amorphous Si3N4 bearing 4.3 NH2 groups and 4.3 NH groups per square nanometer, surface N atom (bonded to H and Si, and to C of the adsorbate; 0.3 Å below the adsorbate-free surface's top heavy atom) beside reacted W(CO)6 (inserted into a surface Si-N bond), 0.86 nm⁻² coverage | PBEsol ΔSCF on r2SCAN+rVV10 geometries (remark: its lab check passed, but had no case like this; one small patch, and a learned potential made the glass; the surface is metastable, as it has a lower form; other products may be lower) | EB(N 1s) (adsorbate-free surface E_vac = 0, calibrated to one experimental line): 402.84 eV | N 1s core-level shift with respect to the substrate line: 1.67 eV
(101) face of alpha-cristobalite SiO2 carrying 4.9 hydroxyls per square nanometre as single silanols, N atom (in C8H24N4Ta; bonded to 2 C and Ta; accepting an H bond from O; one of 4 alike) of the adsorbed product of the step O-H* + Ta(NMe2)5 → O-Ta(NMe2)4* + HNMe2, 0.61 nm⁻² coverage | PBEsol ΔSCF on r2SCAN+rVV10 geometries (remark: its lab check passed, but had no case like this; the product may have lower forms) | EB(N 1s) (adsorbate-free surface E_vac = 0, calibrated to one experimental line): 403.70 eV
bare Ir(111) slab, N atom (in H3NSi3; bonded to 3 Si, and to Ir of the surface) of reacted trisilylamine (split into H3NSi3 (on Ir) and 6 × H (on Ir)), 0.98 nm⁻² coverage | RPBE ΔSCF on r2SCAN+rVV10 geometries (remark: its lab check passed, but had no case like this; other products may be lower) | nitrogen 1s electron binding energy below the Fermi level after calibration against a single experimental peak: 397.50 eV
(2×2)-O_hcp/Ru(0001) at θ_O = 0.25, N atom (bonded to H and 2 C, and to Ru of the surface) of intact adsorbed HNMe2, 0.99 nm⁻² coverage | r2SCAN ΔSCF on r2SCAN+rVV10 geometries (remark: its lab check passed, but had no case like this) | nitrogen 1s electron binding energy below the Fermi level after calibration against a single experimental peak: 399.75 eV
hydroxylated m-HfO2(-111) with terminal and bridging OH coverages of 2.3 and 2.3 nm⁻², N atom (bonded to H, C and Si, and to Hf of the surface; one of 2 alike) of intact adsorbed SiH2(NHtBu)2, 0.76 nm⁻² coverage | PBEsol ΔSCF on r2SCAN+rVV10 geometries (remark: its lab check passed, but had no case like this) | EB(N 1s) (adsorbate-free surface E_vac = 0, calibrated to one experimental line): 402.82 eV